Calculated properties

PBE0-D3(BJ) on r2SCAN+rVV10 geometries run on a-SiCN:H with 39 at.% H (modeled as Si36N22C28H54), reaction Si-H + H2O → Si-OH + H2 of one molecule with one Si-H bond, at one 1.5 Å bond picked for a low transition state, with the attacked Si bonded to 1 H, 1 N and 2 C, and the leaving H to 1 Si (remark: the glass is a bond-switching model) finished: calculated gap of the cell at Γ (before the molecule comes) = 5.49 eV, calculated gap of the cell at Γ (with the molecule beside it, before it reacts) = 5.50 eV, calculated gap of the cell at Γ (at the transition state) = 5.50 eV, calculated gap of the cell at Γ (in the product) = 5.49 eV
r2SCAN+rVV10 run on one Co atom on free-standing monolayer 1H-WS2 with two S vacancies, one in each face and as close as they can be, where it lands finished: Bader charge of Co = 0.18 e, Hirshfeld moment of Co = 1.57 μB, net spin moment = 1 μB, shortest Co-W distance = 2.47 Å
hybrid DFT (HSE06) run on AlN, Zr_Al, with the pure elements as reservoirs (remark: a hybrid suits this metal reservoir poorly; not checked against measurements) finished: formation energy with Fermi level in mid gap = 0.90 eV, most stable charge with Fermi level in mid gap = 1 e, formation energy with Fermi level at valence band top (charge +1) = -1.90 eV, formation energy with Fermi level at valence band top (charge 0) = 2.67 eV, formation energy with Fermi level at valence band top (charge -1) = 7.88 eV
DFT-PBEsol run on rutile TiO2 with 1 Si for Ti in 8 formula units, (101) film clamped to the lattice of MoO2, space group P1, the ideal rutile cell's axes (remark: not checked against measurements; the cell is polar, so this may be a frozen ferroelectric's response; undoped rutile TiO2 comes out much too soft; includes local shifts around the defects) finished: ionic polarization from formal charges = 4.4 μC/cm²
optB88-vdW//r2SCAN+rVV10 run on bare W(110) surface, reaction HfCp2Me2 → Hf(C5H5)2Me* + Me* (HfCp2Me2 = bis(cyclopentadienyl)dimethylhafnium) at a full inhibitor layer of pyridine (bound by pyridine → C5H4N* + ½ H2; 4.7 per nm²), 1.48 nm² cell (remark: not checked against measurements; a higher saddle may lie on the way; the reference layer relaxed to a lower form) finished: transition-state energy (relative to the separated reactants) = 2.47 eV, activation barrier (from the adsorbed state) = 3.29 eV, shift of the transition-state energy by the inhibitor (inhibited less uninhibited surface, each at its best site) = 4.03 eV
DFT (r2SCAN) run on diffusion of the Si vacancy along the coincidence interface of tetragonal MoSi2(110) with Ru(0001), matched at 7:19 surface cells, rotated by 4.2°, Ru strained by 1.6% and 1.3% (remark: this method missed its lab check; an idealized interface) finished: migration barrier (along [-111]) = 1.05 eV, migration barrier (in the plane, perpendicular to [-111]) = 1.05 eV, migration barrier in the easiest direction minus the bulk's = 0.47 eV, migration barrier in the easiest direction minus the bulk's, plus the segregation energy = -0.81 eV
PBE0-D3(BJ)/SMD//B3LYP-D4 with no outer waters and a literature proton hydration energy run on reaction [Zr(OH)4(H2O)2] + Cl⁻ + H⁺ ⇌ [ZrCl(OH)3(H2O)2] + H2O in aqueous solution (remark: not checked against measurements, and ωB97M-V/SMD's mean absolute error on binding constants is 8.1 log units) finished: log10 of the equilibrium constant at 25 °C = 12.9
hybrid DFT (HSE06) run on Si2N2O in Cmc21, B on Si's site, charge +1, spin 1, about C1 symmetry, nucleus: O with 2 Si at 1.61 to 1.65 Å, 2.68 Å from the atom with the most spin finished: net p spin on the atom (in its PAW sphere) = 0.022 electrons
rev-vdW-DF2 on r2SCAN+rVV10 geometries run on one Ti atom on free-standing pristine monolayer 1T-PtS2 (remark: the same calculation in r2SCAN+rVV10 missed its lab check) finished: binding energy (at its deepest site, against the free atom, positive if bound) = 6.50 eV
DFT (LDA) run on Nb- and N-doped o-HfO2 (Pca2₁), Nb on 6.25% of cation sites and N on 3.12% of anion sites, stress-free, one quasi-random Hf30Nb2O62N2 cell, lowest unconstrained path found for polarization reversal in 32 formula units (remark: not checked against measurements) finished: switching barrier = 59.4 meV per formula unit
r2SCAN-D4//ωB97X-D3(BJ) run on gas-phase dissociation TiF2(NMe2) → TiF2 + NMe2 (remark: not checked against measurements) finished: bond dissociation energy at 0 K = 3.66 eV
scalar-relativistic LDA run on isolated Al⁰–Si⁰ atom pair, lowest electronic state found, spin-unrestricted (remark: unlike r2SCAN's) finished: net number of unpaired spins (0.15 Å apart) = 3